gaseous SnF4(PH3) (name: tetrafluoro(phosphine)tin) was studied in ωB97M-V//ωB97X-D3(BJ), where its Sn 5s share of the extra electron's orbital in the fragmented anion equals 43 %, its F 2p share of the extra electron's orbital in the fragmented anion equals 33 %, its Sn 5p share of the extra electron's orbital in the fragmented anion equals 18 %, its share of the extra electron's orbital in the fragmented anion that lies outside the free atoms' occupied shells equals 5 % and its root-mean-square radius of the extra electron's orbital in the fragmented anion equals 1.8 Å.
Within r²SCAN+rVV10, CO adsorbed on amorphous SiO2 with 2.1 OSiMe3 and 2.1 OH per nm² (coverage 0.69 per nm², intact) (remark: not checked against measurements; one small patch, and a learned potential made the glass; the surface is metastable, as it has a lower form; at best metastable, as a reacted form is lower in r2SCAN+rVV10) is found to have an adsorption energy (negative if bound) of -0.21 eV.
Within rev-vdW-DF2, the reaction Ir(Cp)* → Ir* + (Cp)* on Al/Ir-terminated IrAl(110) (remark: this method missed its lab check; DFT didn't follow the whole path) is found to have an activation barrier from the adsorbed reactant of 1.54 eV.
Within r²SCAN+rVV10, wurtzite AlN doped with 4.17% B on the cation sites ((0001) film at +2% biaxial strain, one quasi-random Al46B2N48 cell) is found to have a mean Born effective charge of Al (perpendicular to c) of 2.54 e, a mean Born effective charge of Al (along c) of 2.72 e, a mean Born effective charge of B (perpendicular to c) of 2.44 e, a mean Born effective charge of B (along c) of 2.29 e, a mean Born effective charge of N (perpendicular to c) of -2.53 e and a mean Born effective charge of N (along c) of -2.70 e.
Within HSE06 (partly with r²SCAN force constants) + T-matrix and Boltzmann transport, interstitial As in BN [F-43m] (charge -1, no free-carrier scattering) (remark: the same calculation in r2SCAN missed its lab check on dopants that give free carriers; the defect's scattering is probably a little low; rough, as it's largely extrapolated to long waves; from a small supercell, whose images affect the defect strongly) is found to have a lattice thermal conductivity at 300 K (1e21 defects/cm³) of 82.7 W/(m K).
Within PBEsol ΔSCF on r²SCAN+rVV10 geometries, a surface Co atom (bonded to H and 9 Co, and to B of the adsorbate; level with the adsorbate-free surface's top heavy atom; one of 2 alike) beside reacted B2H6 (split into B2H5 (on Co) and H (on Co)) on clean (0001) surface of cobalt (coverage 1.19 per nm²) (remark: its lab check passed, but had no case like this; other products may be lower; about the mean of a spin-split line) is found to have a core-level Co 2p3/2 binding-energy shift (relative to the substrate's own line) of -0.02 eV.
Within HSE06 hybrid DFT, Os on Si's site in β-Si3N4 [P63/m] (net spin 2 μB at charge -4 and 1 μB at charge -5, in a metastable form at charge -4) (remark: one charge is never the lowest (negative U); an unsure charge correction; such values missed their lab check) is found to have a relaxation energy (charge -4, from the geometry of charge -5) of 0.69 eV, a Huang Rhys factor (charge -4, from the geometry of charge -5) of 13, an effective phonon energy (charge -4, along the -4/-5 configuration coordinate) of 42 meV, a relaxation energy (charge -5, from the geometry of charge -4) of 0.74 eV, a Huang Rhys factor (charge -5, from the geometry of charge -4) of 14 and an effective phonon energy (charge -5, along the -4/-5 configuration coordinate) of 44 meV.
N_O in amorphous In-Ga oxide (In:Ga = 3:1) (at an O site originally bonded to Ga at 1.93 Å, Ga at 1.93 Å, In at 2.13 Å, Fermi level at the conduction band minimum, against ½N2 and ½O2) was studied in HSE06 hybrid DFT (remark: a learned potential made the glass; not checked against measurements, and a related check on crystals missed; one site in one model), where its formation energy (charge +1) equals 4.59 eV and its formation energy (charge -1) equals 3.87 eV.
A Si atom (in Cl3Si; bonded to 3 Cl, and to 2 O of the surface) of reacted SiCl4 (split into Cl3Si (on Hf and O) and Cl (on Hf)) on hydroxylated monoclinic HfO₂(1̄11) surface (2.3 terminal OH/nm², 2.3 bridging OH/nm²) (coverage 0.76 per nm²) was studied in PBEsol ΔSCF on r²SCAN+rVV10 geometries (remark: not checked against measurements; other products may be lower), where its core-level Si 2p3/2 binding-energy shift (relative to Si bonded to 4 Cl in gaseous SiCl4) equals -1.73 eV.
The reaction [C4H9O3P]H* + Mo(NtBu)2(NMe2)2 → [C4H9O3P]Mo(NtBu)2(NMe2)* + HNMe2 (Mo(NtBu)2(NMe2)2 = bis(tert-butylimido)bis(dimethylamido)molybdenum) at a full inhibitor layer of butylphosphonic acid (bound by BuPO3H2 + OH* → PC4H10O3* + H2O; 5.4 per nm²) on amorphous Al2O3 with 7.2 OH per nm² (1.11 nm² cell, gas at 10 Pa) was studied in transition-state theory on optB88-vdW//r²SCAN+rVV10 (remark: not checked against measurements; a chelated product may be lower; crowded by its periodic images; one patch of a glass that a learned potential made; the reference layer relaxed to a lower form; the slab has a lower form; with estimated vibrations), where its log10 of the net rate per site in s⁻¹, ignoring competing reactions (150 °C) equals -3.7, its log10 of the net rate per site in s⁻¹, ignoring competing reactions (250 °C) equals -3.6 and its log10 of the net rate per site in s⁻¹, ignoring competing reactions (350 °C) equals -3.6.
Within r2SCAN meta-GGA, an O atom (bonded to 2 In and 3 Zn at 2.06 to 2.23 Å) in a-InZnO (In:Zn = 1:3) (defect-free, quenched sample 2) (remark: such values missed their lab check; a learned potential made the glass) is found to have a quadrupole coupling C_Q of ¹⁷O of -1.51 MHz and a field-gradient asymmetry η of 0.76.
Al-substituted polar orthorhombic Hf₀.₅Zr₀.₅O₂ with Al on 6.25% of cation sites and 1.56% of the O sites vacant to compensate it ((001) film at +2% biaxial strain, one quasi-random Hf15Zr15Al2O63 cell, uniform polarization reversal through the tetragonal structure) was studied in r²SCAN+rVV10 (remark: the tetragonal structure is distorted), where its mean travel of the anions relative to the cations equals 0.405 Å and its effective charge of an anion over its travel equals -1.87 e.
Within r²SCAN+rVV10, regular Al-O bonding site near the all-amorphous interface of ZrO₂ on Al₂O₃ (1.0 Å into the amorphous Al2O3 from interface 1, total charge 0, reaction: among the atoms of Al-O + HF, a step that breaks Zr-F, Zr-F, O-Al, O-H and Al-O and forms O-H, Al-F and Al-F) (remark: one path at one site in one model; a more direct path may be much lower; an end point may not be fully relaxed; not checked against measurements) is found to have an energy of the transition state relative to the neutral site alone and HF in the gas of 0.91 eV.
Within HSE06 ΔSCF on r²SCAN+rVV10 geometries, an O atom (in C5H7O2; bonded to C, and to Al of the surface; O-C 1.41 Å, O-surface Al 1.76 Å) of reacted acetylacetone (enol) (split into C5H7O2 (on Al and N) and H (on N)) on bare AlN(10-10) (coverage 1.08 per nm²) (remark: its lab check passed, but had no case like this; other products may be lower) is found to have a core-level O 1s binding energy (from the vacuum level of the adsorbate-free surface, calibrated to one measured line) of 535.29 eV.
Within r²SCAN+rVV10 on rescaled rev-vdW-DF2 geometries, a single B-for-Zr substitution 4.6 Å under the terminating Si plane of ZrSi₂(021) (axes c < a < b, B relaxes off the site) (remark: the same calculation in rev-vdW-DF2 missed its lab check on pure metals; a host atom moved far off its site; metastable, as the impurity lies lower away from the site) is found to have a substitution energy (B taken from gaseous BH3 minus 3/2 H2, Zr returned to solid Zr) of 4.84 eV.
Within optB88-vdW//rev-vdW-DF2, NCCN* → CCN* + N* on Ir(111) (remark: the same calculation in rev-vdW-DF2 missed its lab check) is found to have an activation barrier from the adsorbed reactant of 0.92 eV.
a rutile TiO₂ supercell (8 formula units) with 1 Si substituting for Ti ((101) film clamped to the lattice of SnO2, space group P1, the ideal rutile cell's axes) was studied in DFT (PBEsol) (remark: the same calculation in r2SCAN+rVV10 missed its lab check; the cell is polar, so this may be a frozen ferroelectric's response; r2SCAN+rVV10 missed a lab check of how strain shifts anatase's soft mode; undoped rutile TiO2 comes out much too soft), where its soft-mode frequency along a equals 70 cm-1, its soft-mode frequency along b equals 70 cm-1, its soft-mode frequency along c equals 124 cm-1, its soft-mode share of the ionic permittivity along a equals 0.22, its soft-mode share of the ionic permittivity along b equals 0.46 and its soft-mode share of the ionic permittivity along c equals 0.14.
Within r²SCAN+rVV10//rev-vdW-DF2, the elementary step BHN(C(CH₃)(NCH₃))(CH₃)* → BH* + Me-amd* on the (111) surface of rhodium (Me-amd: N,N'-dimethylacetamidinate) (remark: not checked against measurements; the slab's lower magnetic state isn't used) is found to have a reaction energy (each species adsorbed separately) of 0.44 eV.
Within HSE06 hybrid DFT, tetragonal (P42/nmc) Hf0.5Zr0.5O2 with Zn on 3.12% of the cation sites and compensating vacancies on 1.56% of the O sites (stress-free, one quasi-random Zr16Hf15ZnO63 cell) (remark: not checked against measurements; the tetragonal cell is distorted, and is tetragonal only on average) is found to have a theoretical band gap (counting any defect levels) of 5.7 eV.
Within r²SCAN-D4//ωB97X-D3(BJ), the gas-phase dissociative electron attachment e⁻ + Hdmae → (CH3)2NCHCH2OH + H⁻ (parent molecule: 2-dimethylaminoethanol) (remark: not checked against measurements) is found to have a thermochemical threshold energy at 0 K of 2.97 eV.
Within DFT-LDA, polar o-HfO₂ co-doped on the cation sublattice with Al (12.5%) and Ta (12.5%) (stress-free, one quasi-random Hf24Al4Ta4O64 cell, single domain, axis 1 the long one and 3 along the polarization as counted from fluorite) (remark: not checked against measurements) is found to have an elastic constant C11 of 329 GPa, an elastic constant C22 of 385 GPa, an elastic constant C33 of 388 GPa, an elastic constant C23 of 130 GPa, an elastic constant C13 of 91 GPa and an elastic constant C12 of 123 GPa.
Within r2SCAN meta-GGA, a Si dangling bond (backed by two Ge and one O) near the interface of HfO2/SiO2 on Si0.75Ge0.25(001) strained to Si (0.4 Å into the Si0.75Ge0.25 from interface 4, the lower (001) face of Si0.75Ge0.25 against SiO2, total charge +1, reaction: Si-H + H on an anion → bare Si + H2) (remark: one path at one site in one model; the same calculation in HSE06 missed its lab check) is found to have an energy of the transition state relative to the neutral dangling bond alone, H2 in the gas and a hole at the valence edge of Si0.75Ge0.25 of 0.69 eV and an energy of the final state relative to the neutral dangling bond alone, H2 in the gas and a hole at the valence edge of Si0.75Ge0.25 of 0.08 eV.
Within rev-vdW-DF2, the elementary step cyclo[CH₂CH₂CH₂CH₂CH]_ads → cyclo[CH₂CH₂CH₂CHCH]_ads + H_ads at the Al-terminated Al₃Ti(110) surface (remark: this method missed its lab check) is found to have an activation barrier from the adsorbed reactant of 1.03 eV.
wurtzite-structure AlN containing 8.33 at.% calcium and 8.33 at.% silicon relative to total cations (stress-free, one quasi-random Al40Ca4Si4N48 cell) was studied in r²SCAN+rVV10, where its mean Born effective charge of Al (perpendicular to c) equals 2.55 e, its mean Born effective charge of Al (along c) equals 2.69 e, its mean Born effective charge of Ca (perpendicular to c) equals 2.16 e, its mean Born effective charge of Ca (along c) equals 2.22 e, its mean Born effective charge of Si (perpendicular to c) equals 3.10 e and its mean Born effective charge of Si (along c) equals 3.31 e.
Hdmap adsorbed on Ni/Si-terminated NiSi(010) (axes b < a < c) (Hdmap: 1-dimethylamino-2-propanol) was studied in r²SCAN+rVV10//rev-vdW-DF2 (remark: the same calculation in rev-vdW-DF2 missed its lab check on binding energies), where its harmonic free energy of adsorption at 10 Pa (200 °C) equals -0.22 eV, its harmonic free energy of adsorption at 10 Pa (300 °C) equals 0.08 eV and its harmonic free energy of adsorption at 10 Pa (400 °C) equals 0.37 eV.
the reaction Ru(acac)3* → Ru(CH3C(O)CHC(CH2)O)(acac)2* + H* on Ru(0001) precovered with 1.3 acac per nm² (1.59 nm² cell, acac: acetylacetonate) was studied in rev-vdW-DF2, where its C-H distance in the transition state (breaking bond) equals 1.46 Å, its magnitude of the transition state's imaginary frequency (rigid slab) equals 773 cm-1, its net Bader charge on the adsorbate in the transition state equals -1.11 e and its zero-point correction to the forward barrier equals -0.08 eV.
The reaction Zr(HCOO)4* → Zr vacancy + Zr(HCOO)4(g) at a top Zr atom (originally bonded to 6 F) on β-phase ZrF₄(100) (1.54 nm² cell) was studied in RPBE//r²SCAN+rVV10 (remark: not checked against measurements; a state may be metastable), where its desorption energy of the etch product equals -0.11 eV.
Within r²SCAN-D4//ωB97X-D3(BJ), gaseous HfCl4(PH3) (name: tetrachloro(phosphine)hafnium) (remark: not checked against measurements) is found to have a vertical ionization energy of 9.92 eV, an adiabatic ionization energy of 9.43 eV, a vertical electron affinity of 0.57 eV, an adiabatic electron affinity of 1.11 eV and an anion vertical detachment energy of 1.88 eV.
Within r2SCAN meta-GGA, the Ti-B pair (Ti on Al's site and interstitial B) in Al [Fm-3m] (108-site supercell) (remark: not checked against measurements; the interaction reaches far, so further shells and periodic images may matter; only an order of magnitude, with no vibrational entropy) is found to have a log10 of the equilibrium pairing constant (the pairs' concentration over the product of the lone atoms', all per host atom, in dilute solution at 100 °C) of 5.0 and a log10 of the equilibrium pairing constant (the pairs' concentration over the product of the lone atoms', all per host atom, in dilute solution at 400 °C) of 3.2.
Within optB88-vdW//rev-vdW-DF2, cyclo-[CH(Si)CHCHCHCH] on Si-terminated TaSi₂(101̄2) (remark: the same calculation in rev-vdW-DF2 missed its lab check) is found to have a formation energy (against SiH4(g), CH4(g) and H2(g)) of 4.68 eV.
gaseous PMe2(iPr) (name: isopropyldimethylphosphine) was studied in binary-encounter-Bethe (BEB) theory on Hartree-Fock orbitals with an ωB97M-V threshold (remark: not checked against measurements), where its peak total electron-impact ionization cross section equals 17.6 Å² and its electron energy at the peak of the ionization cross section equals 70 eV.
CH2F2 adsorbed on bare monoclinic ZrO2(-111) (coverage 0.75 per nm², intact) was studied in HSE06-D3//r²SCAN+rVV10 (remark: not checked against measurements), where its adsorption energy (negative if bound) equals -0.68 eV.